Simulation summary

Calculations on Mg5Sn3Se8 in R-3m with r2SCAN+rVV10 (remark: doubtful: it includes the strain energy of another functional's geometry) yield an enthalpy of formation of -1.02 eV/atom.
Calculations on Cu₃AsS₄ in P4̄3m (+2.4% equibiaxial strain in (001), other strain components zero) with HSE06 yield a strain energy of 10.08 meV/atom and a mean in-plane stress (negative in compression) of 3.443 GPa.
With SCAN+rVV10, we obtain for AlPSiSe in P3m1 a hole effective mass (harmonic mean over directions) of 0.447 m₀.
With r2SCAN+SOC, we obtain for TaTi₂Mo₅ in I4/mmm a N(E) within ~0.2 eV of EF of 1.068 states/eV per atom.
With SevenNet-0 (machine-learned potential), we obtain for Cs₂K₂ZnSb₂ in R3̄m a bulk modulus of 7 GPa.
With r²SCAN, we obtain for BaCaMo₄O₈ in Amm2 (+2.4% axial strain in the [001] direction) (remark: without LO-TO splitting) a highest Γ-point phonon frequency of 608 cm⁻¹.
With SCAN0, we obtain for LiHgSeI in R3m a computed energy band gap of 1.64 eV.
With OFR2, we obtain for Ta₂VSiC₄ in P3m1 a V/N of 12.5 A^3/atom.
With PBEsol, we obtain for NiAl4Si in P4/mmm a V/N of 16.2 A^3/atom.
Calculations on Hg₂Zn₄S₃Se₃ in P3m1 (-1% axial strain in the [0001] direction) with vdW-DF3-opt2 yield a strain energy of 0.760 meV/atom and a uniaxial stress (tension positive) of -0.867 GPa.
Calculations on ScSb3STe5 in R3m with HSE06 yield an electron band mass of 0.19 m₀.
Calculations on PtSiS in Pca2₁ (15 GPa) with HSE06 yield a computed minimum direct energy gap of 2.674 eV.
With GAM, we obtain for Sc3CoAl3Ge2 in P-62m an enthalpy of formation of -0.49 eV/atom.
With r2SCAN+D3(BJ), we obtain for Sn₂SiS₃Se₃ in P3m1 (remark: without LO-TO splitting) a highest Γ-point phonon frequency of 463 cm⁻¹.
With HSE06, we obtain for Rb₂KInI₄ in P2/m a V/N of 48.1 A^3/atom.
With rVV10, we obtain for AsSe₅F in P1 a computed energy band gap of 0.99 eV.
With LAK, we obtain for ordered Ge₀.₂₅Si₀.₇₅ in P3m1 (-1.2% equibiaxial strain in (0001)) a strain energy of 4.520 meV/atom and a mean in-plane stress (negative in compression) of -2.892 GPa.
Calculations on Ti2Al in Cmcm (on the lattice of V2Al) with r²SCAN yield a computed energy band gap of 0.00 eV.
With RS-DDH, we obtain for CaBi2S4 in R-3m a computed minimum direct energy gap of 1.809 eV.
Calculations on SrBi2ZrO6 in R3 with PBEsol yield a lowest q = 0 optical phonon frequency ν_opt (minus sign if imaginary) of 78.25 cm⁻¹, a one-third of the trace of the high-frequency dielectric tensor of 5.718, a directionally averaged long-wavelength refractive index of 2.391 and a ne − no of -0.088.
Calculations on In₂H₂O₂SeS in Pm with LDA (remark: doubtful: it includes the strain energy of another functional's geometry) yield an enthalpy of formation of -1.13 eV/atom.
Calculations on SrMgAg5 in I-4m2 (+1.5% uniaxial strain along [001]) with PBEsol (remark: without LO-TO splitting) yield a highest Γ-point phonon frequency of 257 cm⁻¹.
Calculations on Ga₄Al₂N₄SbP in Cm (-1.5% equibiaxial strain in (100)) with HSE06 yield a N(E) within ~0.4 eV of EF of 0.039 states/eV per atom, a strain energy of 6.737 meV/atom and a mean in-plane stress (negative in compression) of -5.043 GPa.
With r2SCAN+SOC, we obtain for MgPrZn in P6̄2m a N(E) within ~0.2 eV of EF of 1.134 states/eV per atom, a largest local magnetic moment (spin contribution) of 2.131 Bohr magnetons and a maximum absolute site-resolved orbital moment m_orb of 0.449 Bohr magnetons.
Calculations on Ba3Sc2ZrS9 in P-3m1 with MACE-MPA-0 (machine-learned potential) yield a highest Γ-point phonon frequency of the simulation cell of 383.2 cm⁻¹.
Calculations on Lu3Pd6AgAu2 in C2/m with PET-OMat-S (machine-learned potential) yield a S-wave velocity of the polycrystalline material of 1.987 km s⁻¹ and a θD^el of 255.3 K.
Calculations on AgYAl₄ in Immm with SevenNet-l3i5 (machine-learned potential) (remark: doubtful: it relaxed to a cell whose proportions differ from the given one's by over 8%; without LO-TO splitting) yield a highest Γ-point phonon frequency of 337 cm⁻¹.
Calculations on Sr₃FeNb₂O₉ in P3̄m1 with MS0 yield a largest local magnetic moment (spin contribution) of 0.000 Bohr magnetons.
Calculations on K₃H₂F in P3̄m1 with PBEsol (remark: doubtful) yield a hole effective mass (harmonic mean over directions) of 2.240 m₀.
Calculations on TiTa2W3N6 in P3m1 with PET-OMat-S (machine-learned potential) yield a bulk modulus of 325 GPa.
Calculations on La₂ZnAl₃ in R3̄m (in the unit cell of Sc₂ZnAl₃) with HSE06 yield a computed energy band gap of 0.00 eV.
Calculations on Ca₂LuS₃ in P3̄m1 with PBEsol yield a V/N of 20.8 A^3/atom.